Calculated properties

1. Σ7 (0001) twist grain boundary in hcp Hf: DFT (PBEsol) (remark: not checked against measurements) work of separation 3.39 J m-2